Calculated properties

Task: estimate the N12 result for a substitutional As impurity in fcc Cu (on 1 of 27 sublattice sites) (remark: doubtful).
Answer: substitution energy -0.1 eV

Task: estimate the HSE06 result for the (001) surface of Ca2GeS4 (Fddd) (3.8 Å film).
Answer: average nearest-neighbor distance ⟨dNN⟩ 2.389 Å, slab thickness between the outermost nuclei 2.116 Å and shortest nearest-neighbor distance 2.237 Å

Task: estimate the r²SCAN result for Bi substituting for Te (next to 1 Cd and 3 Zn) in Cd2Zn2S3Te (#156) (on 1 of 6 sublattice sites).
Answer: length of lattice vector a 4.077 Å, lattice parameter c 27.34 Å, average of the 4 shortest interatomic distances from the doping site 2.663 Å and ΔV_atom/V_atom 0.011 %

Q: What does HLE17 give for an atomically thin sheet of SbSeO (#5) (layer count 2)?
A: The electron affinity χ is 4.6 eV.

Task: estimate the r²SCAN result for a (100) surface slab of CaZnAl (roughly 9 angstroms thick, using the ordered phase's crystallographic axes).
Answer: electronic density of states near the Fermi level (within about 0.2 eV) 0.583 states/eV per atom

Q: What does PBEsol give for the (100) surface of FePt2Ga (#139) (film thickness 5.8 Å)?
A: The work function φ is 5.0 eV.

Task: estimate the r²SCAN result for BaPtBi (#194).
Answer: electronic density of states near the Fermi level (within about 0.4 eV) 0.734 states/eV per atom

Task: estimate the r²SCAN result for Ag5Se2S (Imm2) (remark: doubtful: it includes the strain energy of another functional's geometry).
Answer: formation energy from the elements -0.1 eV per atom

Q: What does HSE06 give for the (100) surface of Mg2Zn2Al (#127) (film thickness 13.2 Å)?
A: The work function φ is 3.7 eV.

Q: What does HSE06 give for Ni6Au2Sn4BiSb (#1)?
A: The electronic density of states near the Fermi level (within about 0.4 eV) is 0.340 states/eV per atom and the formation energy referenced to the Cm phases of Ni3AuSn2Sb and Ni3AuSn2Bi is 0.440 meV per atom.

Q: What does HSE06 give for In substituting for Ge (site 1 of 2) in GeSi3 (#115) (on 1 of 12 sublattice sites) (remark: doubtful: the cell isn't fully relaxed)?
A: The substitution energy is 1.5 eV.

Task: estimate the r²SCAN result for a substitutional Zr impurity in rhombohedral Sb (on 1 of 54 sublattice sites).
Answer: length of lattice vector a 4.346 Å, lattice parameter c 11.45 Å, average of the 6 shortest interatomic distances from the doping site 2.994 Å and ΔV_atom/V_atom -0.959 %

Task: estimate the SevenNet-l3i5 (machine-learned potential) result for the (100) surface of Mn4GaAl (#65) (film thickness 5.8 Å).
Answer: γ_surf 1.6 J/m²

Task: estimate the PBEsol result for Cr3Ge (#223).
Answer: electronic density of states near the Fermi level (within about 0.4 eV) 0.747 states/eV per atom

Task: estimate the PBEsol+SOC result for YCu2O4 (#88).
Answer: electronic density of states near the Fermi level (within about 0.4 eV) 0.395 states/eV per atom, maximum atom-resolved spin moment 0.228 Bohr magnetons and largest magnitude of the atomic orbital moment μL 0.009 Bohr magnetons

Task: estimate the vdW-DF2 result for Mo substituting for Rh (12-fold site) in Rh2Al5 (P63/mmc) (1 in 8) (remark: doubtful: it includes the strain energy of another functional's geometry).
Answer: substitution energy 2.1 eV